Computed values

Task: estimate the r2SCAN result for Pd₅Ti₃ (111) (space group P4/mmm).
Answer: surface energy γ 1.79 J m⁻²

Task: estimate the PBEsol result for CoGa₅Zr (100) (space group P4/mmm) (no spin).
Answer: surface energy γ 1.28 J m⁻²

Task: estimate the r2SCAN result for pyrochlore terbium titanate (111) (remark: may be polar).
Answer: surface energy γ 1.45 J m⁻²

Task: estimate the r2SCAN result for the (021) surface of La2Pd2Al (space group C2/c).
Answer: surface energy γ 1.04 J m⁻²

Q: What does r2SCAN give for the (010) surface of Sr3Ni2Ga3 (space group Cmcm) (no spin)?
A: The surface energy γ is 0.45 J m⁻².

Task: estimate the LDA result for the (0001) surface of ZrTi2 (space group P6/mmm).
Answer: surface energy γ 2.21 J m⁻²

Task: estimate the r2SCAN result for Cu₃NbTe₄ (100) (space group I4̄2m).
Answer: surface energy γ 0.25 J m⁻²

Task: estimate the r2SCAN result for the (201) surface of HfSn (space group P213).
Answer: surface energy γ 1.21 J m⁻²

Q: What does r2SCAN+rVV10 give for copper zinc tin sulfide (001) (space group I4̄2m)?
A: The surface energy γ is 0.57 J m⁻².

Task: estimate the r2SCAN+rVV10 result for ordered CuGaTe₁.₅S₀.₅ (210) (space group C2).
Answer: surface energy γ 0.55 J m⁻²

Q: What does r2SCAN give for AlCoFe₆ (101̄1) (space group R3̄m)?
A: The surface energy γ is 2.41 J m⁻².

Q: What does r2SCAN+U give for Cr₈LaO₄₈Te₈Y₇ (101̄1) (space group P1̄) (remark: may be polar)?
A: The surface energy γ is 1.32 J m⁻².